Calculated properties

r²SCAN gives ZnGaAl6 [P4/mmm] a states at the Fermi level per eV per atom of its element (Zn 3d) of 0.017, a states at the Fermi level per eV per atom of its element (Ga 4s) of 0.093, a states at the Fermi level per eV per atom of its element (Ga 4p) of 0.23 and a states at the Fermi level per eV per atom of its element (Al 3p) of 0.22.

r²SCAN predicts that LaAgZn2 [Cmcm] has a states at the Fermi level per eV per atom of its element (La 5d) of 1.25, a states at the Fermi level per eV per atom of its element (La 4f) of 0.13, a states at the Fermi level per eV per atom of its element (Ag 4d) of 0.048 and a states at the Fermi level per eV per atom of its element (Zn 3d) of 0.010.

r²SCAN+U+rVV10 gives NaV2Br6 [C2/m] a states at the Fermi level per eV per atom of its element (V 3d) of 1.48 and a states at the Fermi level per eV per atom of its element (Br 4p) of 0.10.

r²SCAN gives Ti2Al [P63/mmc] a states at the Fermi level per eV per atom of its element (Ti 3d) of 1.33 and a states at the Fermi level per eV per atom of its element (Al 3p) of 0.17.

r²SCAN+rVV10 gives SrCuBi2 [I4/mmm] a states at the Fermi level per eV per atom of its element (Sr 4d) of 0.35, a states at the Fermi level per eV per atom of its element (Cu 3d) of 0.18, a states at the Fermi level per eV per atom of its element (Bi 6s) of 0.015 and a states at the Fermi level per eV per atom of its element (Bi 6p) of 0.60.

r²SCAN gives Ce2Sn5 [Cmmm] a states at the Fermi level per eV per atom of its element (Ce 5d) of 0.32, a states at the Fermi level per eV per atom of its element (Ce 4f) of 0.92, a states at the Fermi level per eV per atom of its element (Sn 5s) of 0.044 and a states at the Fermi level per eV per atom of its element (Sn 5p) of 0.27.

r²SCAN gives Sc2ZrP3 [Pnma] a states at the Fermi level per eV per atom of its element (Sc 3d) of 0.25, a states at the Fermi level per eV per atom of its element (Zr 4d) of 0.52 and a states at the Fermi level per eV per atom of its element (P 3p) of 0.086.

r²SCAN predicts that Ca4Ag2Au [R-3m] has a states at the Fermi level per eV per atom of its element (Ca 3d) of 1.00, a states at the Fermi level per eV per atom of its element (Ag 4d) of 0.027 and a states at the Fermi level per eV per atom of its element (Au 5d) of 0.037.

r²SCAN predicts that Sc2ZrRh3Si3 [Amm2] has a states at the Fermi level per eV per atom of its element (Sc 3d) of 0.48, a states at the Fermi level per eV per atom of its element (Zr 4d) of 0.75, a states at the Fermi level per eV per atom of its element (Rh 4d) of 0.48 and a states at the Fermi level per eV per atom of its element (Si 3p) of 0.25.

r²SCAN predicts that Ca4Ga3Sn [Pmm2] has a states at the Fermi level per eV per atom of its element (Ca 3d) of 0.37, a states at the Fermi level per eV per atom of its element (Ga 4s) of 0.024, a states at the Fermi level per eV per atom of its element (Ga 4p) of 0.66, a states at the Fermi level per eV per atom of its element (Sn 5s) of 0.017 and a states at the Fermi level per eV per atom of its element (Sn 5p) of 0.23.

r²SCAN gives Mo a states at the Fermi level per eV per atom of its element (Mo 4d) of 0.48.

r²SCAN predicts that HfRuSn [P-62m] has a states at the Fermi level per eV per atom of its element (Hf 5d) of 0.24, a states at the Fermi level per eV per atom of its element (Ru 4d) of 0.42, a states at the Fermi level per eV per atom of its element (Sn 5s) of 0.009 and a states at the Fermi level per eV per atom of its element (Sn 5p) of 0.17.

r²SCAN+rVV10 predicts that BaSr2Zn2Si2 [R-3m] has a states at the Fermi level per eV per atom of its element (Ba 5d) of 0.55, a states at the Fermi level per eV per atom of its element (Sr 4d) of 0.43, a states at the Fermi level per eV per atom of its element (Zn 3d) of 0.005 and a states at the Fermi level per eV per atom of its element (Si 3p) of 0.13.

r²SCAN predicts that MgTi5Pt6 [Immm] has a states at the Fermi level per eV per atom of its element (Ti 3d) of 1.04 and a states at the Fermi level per eV per atom of its element (Pt 5d) of 0.26.

r²SCAN predicts that YbBe2Si2 [P4/nmm] has a states at the Fermi level per eV per atom of its element (Yb 5d) of 0.12, a states at the Fermi level per eV per atom of its element (Yb 4f) of 0.41 and a states at the Fermi level per eV per atom of its element (Si 3p) of 0.14.

r²SCAN gives CaPt2B [P6222] a states at the Fermi level per eV per atom of its element (Ca 3d) of 0.29, a states at the Fermi level per eV per atom of its element (Pt 5d) of 0.26 and a states at the Fermi level per eV per atom of its element (B 2p) of 0.41.

r²SCAN+rVV10 predicts that BiCrS2 [P21/m] has a states at the Fermi level per eV per atom of its element (Bi 6s) of 0.028, a states at the Fermi level per eV per atom of its element (Bi 6p) of 0.38, a states at the Fermi level per eV per atom of its element (Cr 3d) of 0.033 and a states at the Fermi level per eV per atom of its element (S 3p) of 0.018.

r²SCAN predicts that Y4Rh2Zn [P4/mmm] has a states at the Fermi level per eV per atom of its element (Y 4d) of 0.91, a states at the Fermi level per eV per atom of its element (Rh 4d) of 0.30 and a states at the Fermi level per eV per atom of its element (Zn 3d) of 0.014.

r²SCAN predicts that MoNi5Pt6 [Immm] has a states at the Fermi level per eV per atom of its element (Mo 4d) of 0.52, a states at the Fermi level per eV per atom of its element (Ni 3d) of 0.87 and a states at the Fermi level per eV per atom of its element (Pt 5d) of 0.46.

r²SCAN gives Sc3P [Cmcm] a states at the Fermi level per eV per atom of its element (Sc 3d) of 0.84 and a states at the Fermi level per eV per atom of its element (P 3p) of 0.078.

r²SCAN gives LaNi5Si3 [Cmcm] a states at the Fermi level per eV per atom of its element (La 5d) of 0.46, a states at the Fermi level per eV per atom of its element (La 4f) of 0.058, a states at the Fermi level per eV per atom of its element (Ni 3d) of 0.42 and a states at the Fermi level per eV per atom of its element (Si 3p) of 0.29.

r²SCAN predicts that AcPa9O20 [P-1] has a states at the Fermi level per eV per atom of its element (Ac 6d) of 0.024, a states at the Fermi level per eV per atom of its element (Ac 5f) of 0.014, a states at the Fermi level per eV per atom of its element (Pa 6d) of 0.024, a states at the Fermi level per eV per atom of its element (Pa 5f) of 0.55 and a states at the Fermi level per eV per atom of its element (O 2p) of 0.013.

r²SCAN predicts that ZrNiGa2 [I4mm] has a states at the Fermi level per eV per atom of its element (Zr 4d) of 0.73, a states at the Fermi level per eV per atom of its element (Ni 3d) of 0.36, a states at the Fermi level per eV per atom of its element (Ga 4s) of 0.020 and a states at the Fermi level per eV per atom of its element (Ga 4p) of 0.14.

r²SCAN gives Zr4FeAu [P4/mcc] a states at the Fermi level per eV per atom of its element (Zr 4d) of 0.68, a states at the Fermi level per eV per atom of its element (Fe 3d) of 0.41 and a states at the Fermi level per eV per atom of its element (Au 5d) of 0.069.

r²SCAN gives Zr2TaC2 [C2/c] a states at the Fermi level per eV per atom of its element (Zr 4d) of 0.45, a states at the Fermi level per eV per atom of its element (Ta 5d) of 0.47 and a states at the Fermi level per eV per atom of its element (C 2p) of 0.091.

r²SCAN gives Ru6GaAl5 [Immm] a states at the Fermi level per eV per atom of its element (Ru 4d) of 1.35, a states at the Fermi level per eV per atom of its element (Ga 4s) of 0.009, a states at the Fermi level per eV per atom of its element (Ga 4p) of 0.15 and a states at the Fermi level per eV per atom of its element (Al 3p) of 0.15.

r²SCAN+rVV10 predicts that Eu2SnBr6 [R-3m] has a states at the Fermi level per eV per atom of its element (Eu 5d) of 0.002, a states at the Fermi level per eV per atom of its element (Eu 4f) of 0.64, a states at the Fermi level per eV per atom of its element (Sn 5s) of 0.00, a states at the Fermi level per eV per atom of its element (Sn 5p) of 0.028 and a states at the Fermi level per eV per atom of its element (Br 4p) of 0.004.

r²SCAN gives IrAl6Ge2 [P-62m] a states at the Fermi level per eV per atom of its element (Ir 5d) of 0.10, a states at the Fermi level per eV per atom of its element (Al 3p) of 0.11, a states at the Fermi level per eV per atom of its element (Ge 4s) of 0.008 and a states at the Fermi level per eV per atom of its element (Ge 4p) of 0.13.

r²SCAN+U predicts that Ba3Fe2AlO9 [P-3m1] has a states at the Fermi level per eV per atom of its element (Ba 5d) of 0.030, a states at the Fermi level per eV per atom of its element (Fe 3d) of 0.13, a states at the Fermi level per eV per atom of its element (Al 3p) of 0.020 and a states at the Fermi level per eV per atom of its element (O 2p) of 0.61.

r²SCAN gives ScNiCuIn [F-43m] a states at the Fermi level per eV per atom of its element (Sc 3d) of 0.81, a states at the Fermi level per eV per atom of its element (Ni 3d) of 0.62, a states at the Fermi level per eV per atom of its element (Cu 3d) of 0.14, a states at the Fermi level per eV per atom of its element (In 5s) of 0.026 and a states at the Fermi level per eV per atom of its element (In 5p) of 0.46.

r²SCAN predicts that FeAsSe [Pmn21] has a states at the Fermi level per eV per atom of its element (Fe 3d) of 0.12, a states at the Fermi level per eV per atom of its element (As 4s) of 0.001, a states at the Fermi level per eV per atom of its element (As 4p) of 0.046 and a states at the Fermi level per eV per atom of its element (Se 4p) of 0.084.

r²SCAN gives Sc2SbSe [R-3m] a states at the Fermi level per eV per atom of its element (Sc 3d) of 0.84, a states at the Fermi level per eV per atom of its element (Sb 5s) of 0.004, a states at the Fermi level per eV per atom of its element (Sb 5p) of 0.10 and a states at the Fermi level per eV per atom of its element (Se 4p) of 0.054.